Task: estimate the HSE06 result for the (001) surface of diamond cubic Si [Fd-3m] (5.4 Å film, hydrogen-capped).
Answer: calculated band gap 2.8 eV
As measured, bulk Si (crystalline, Fd-3m) has a band gap of 1.1 eV.

Q: What does r²SCAN give for Pt3TeSSe4 [Cm]?
A: The density of states within about 0.4 eV of the Fermi energy is 0.203 states/eV per atom.

Task: estimate the PBE result for a neutral nickel antisite on the phosphorus site (site 1 of 2) in SrZrNi4P4 [C2/m] (simulation box of 30 atoms).
Answer: density of states within about 0.4 eV of the Fermi energy 0.474 states/eV per atom

Task: estimate the PBEsol result for Mg2AsI [P3m1] (biaxially strained by -0.75% in the ordered crystal's own (0001) plane).
Answer: unit-cell parameter a 4.390 Å and cell parameter along the c axis 7.413 Å

Q: What does SCAN give for the (100) surface plane of ordered Ga0.5Al0.5As [Pmn21] (8.0 Å thick film)?
A: The calculated band gap is 1.3 eV.

Task: estimate the r²SCAN result for 3C-carborundum (remark: doubtful: it includes the strain energy of another functional's geometry).
Answer: formation energy -0.4 eV/atom
Measurements on it find a formation enthalpy of -65.3 kJ/mol (cubic, beta, 298.15 K).

Task: estimate the PBEsol result for the (100) surface plane of AgCu2Cl3 [I-4m2] (7.5 Å thick film).
Answer: ionization potential (IP) 5.2 eV

Task: estimate the PBEsol result for the (11-20) surface plane of ordered Mg0.25Cd0.5Zn0.25S [P3m1] (6.0 Å thick film).
Answer: mean nearest-neighbor separation 2.379 Å, slab thickness d between the centres of the outermost atoms 4.458 Å and closest atom–atom distance 2.244 Å

Task: estimate the PBE+D3 result for ordered Mg1.5Zn1.5Al2N4 [C2] (remark: doubtful: it includes the strain energy of another functional's geometry).
Answer: formation energy -0.8 eV/atom

Q: What does PBE give for the (010) surface plane of chalcostibite-type copper antimony diselenide (6.1 Å thick film)?
A: The specific surface energy is 0.2 J/m2.

Q: What does PBEsol give for a neutral Li vacancy (site 1 of 3) in Li5TaO5 [C2/m] (33-atom cell)?
A: The M_tot per cell is 0.998 μB and the maximum site-projected spin moment is 0.114 μB.

Task: estimate the PBEsol result for the (101) surface plane of bismuth oxytelluride [I4/mmm] (11.4 Å thick film).
Answer: ionization potential (IP) 3.9 eV

Q: What does PET-OMat-S (machine-learned potential) give for scandium at the zirconium position in ordered Hf0.5Zr0.5N [P-1] (1/8 substitution)?
A: The energy of substitution is -0.6 eV.

Task: estimate the MACE-MPA-0+D3(BJ) (machine-learned potential) result for a neutral chlorine antisite on the bromine site in ordered Cs0.5Rb0.5Cl0.75Br0.25 [Pmm2] (biaxial ε∥ = +0.8% on (100) ≡ {110}_tet, 32 atoms/cell, μi from the pure elements).
Answer: defect formation enthalpy ΔHf -0.3 eV

Q: What does MS2 give for an isolated sheet of WSSe?
A: The calculated max. energy gap near EF is 1.720 eV and the calculated E_LUMO − E_HOMO is 1.720 eV.

Q: What does PET-OMat-S (machine-learned potential) give for ordered Sr0.5Ca0.5TiO3 [Fm-3m]?
A: The bulk modulus K is 170 GPa.

Q: What does MACE-MPA-0 (machine-learned potential) give for Ga3P2As [P3m1]?
A: The formation energy is -0.4 eV/atom.

Task: estimate the PBE result for the (111) surface plane of GdTl3 [Pm-3m] (5.5 Å thick film).
Answer: net spin moment 1.8 μ_B/atom

Task: estimate the PBE result for a neutral gallium antisite on the zinc site in spinel zinc gallium oxide (28-atom cell, chemical potentials of the pure elements) (remark: doubtful: it includes the strain energy of another functional's geometry).
Answer: defect formation enthalpy ΔHf 1.0 eV

Q: What does PBEsol give for CoAgAl [P3m1]?
A: The net spin moment is 0.4 μ_B/atom.

Task: estimate the HSE06@PBE result for the (110) surface plane of cubic gallium mononitride (20.7 Å thick film).
Answer: calculated band gap 2.8 eV
In the lab, bulk GaN (cubic, F-43m) shows a band gap of 3.3 eV.

Q: What does PBE give for the (110) surface plane of ScAg2 [I4/mmm] (10.1 Å thick film)?
A: The mean nearest-neighbor separation is 2.895 Å, the slab thickness d between the centres of the outermost atoms is 7.566 Å and the closest atom–atom distance is 2.870 Å.

Q: What does PBE give for ordered In0.5Al0.5N [P3m1] (remark: doubtful: it includes the strain energy of another functional's geometry)?
A: The formation energy is -0.5 eV/atom.

Q: What does PBE+D3(BJ) give for the (001) surface of AuIn4 [Ccce] (9.6 Å film)?
A: The calculated band gap is 0.0 eV.

Task: estimate the PBE result for CuAu-ordered Al0.5Ga0.5N.
Answer: total (electronic + ionic) dielectric constant 10

Task: estimate the PBE+D3(BJ) result for ordered In0.5Ga0.5S [R3m].
Answer: calculated max. energy gap near EF 0.930 eV and calculated E_LUMO − E_HOMO 0.930 eV

Task: estimate the PBEsol result for the (110) surface plane of LaNiSi [I41md] (5.8 Å thick film) (remark: doubtful: it includes the strain energy of another functional's geometry).
Answer: specific surface energy 1.4 J/m2

Q: What does PBE give for Cd substituting for Fe in rhombohedral BiFeO3 [R3c] (1 in 6)?
A: The M_tot per cell is 4 μB and the maximum site-projected spin moment is 3.768 μB.

Task: estimate the MACE-MPA-0 (machine-learned potential) result for ordered Sn0.2Si0.6Ge0.2C [C2221].
Answer: formation energy 0.1 eV/atom

Q: What does PBE give for neutral carbon at an interstitial site in rocksalt zirconium(III) nitride (simulation box of 54 atoms)?
A: The maximum host-atom displacement Δr_max is 1.430 Å.

Task: estimate the PBEsol result for neutral lithium at an interstitial site in ordered Ga0.5Al1.5O3 [R3] (40-atom cell, chemical potentials of the pure elements).
Answer: defect formation enthalpy ΔHf 2.2 eV

Task: estimate the r²SCAN result for La3GdPt4Bi4 [P-43m].
Answer: mean atomic volume 27 Å³/atom